First-principles data

compound	symmetry	case	functional	remark	energy relative to the most stable step site [eV]
Ru (ruthenium)	P63/mmc, no. 194	Cl atom adsorption on the (0001) surface, unreconstructed, with the A step (close-packed, with a square microfacet), on the vicinal (01-19) surface with terraces 10.5 Å wide on average, between A and B steps in turn, one Cl per 8.1 Å of step, with Cl at the step, in an fcc hollow, bonded to 1 Ru of the step's foot and 2 Ru of the terrace	DFT (PBEsol)	not checked against measurements; on a coarse k-mesh; may be a saddle	0.46
Ni (nickel)	Fm-3m, no. 225	O atom adsorption on the (111) surface, (557) vicinal, no reconstruction, ⟨110⟩/{100} steps, terrace width 12.0 Å, O at step sites 7.3 Å apart along the edge, coordination: 2 Ni_edge + 2 Ni_foot	DFT (PBEsol)	not checked against measurements; on a coarse k-mesh; may be a saddle	0.29
Cu (copper)	Fm-3m, no. 225	N atom adsorption on the (111) surface, N in an hcp hollow at the {100}-microfaceted (A) step of unreconstructed (557), coordinated to 2 step-edge Cu and 1 terrace Cu, terrace width 12.4 Å, N spacing 7.6 Å along the step	DFT (PBEsol)	not checked against measurements; on a coarse k-mesh; may be a saddle	0.40
Mo (molybdenum)	Im-3m, no. 229	H atom adsorption on the (110) surface, unreconstructed, with the step along [1-11], on the vicinal (5 4 -1) surface with terraces 11.5 Å wide, one H per 8.1 Å of step, with H at the step, bonded to 2 Mo of the terrace and 1 Mo of the step's edge	DFT (PBEsol)	not checked against measurements; on a coarse k-mesh; may be a saddle	0.16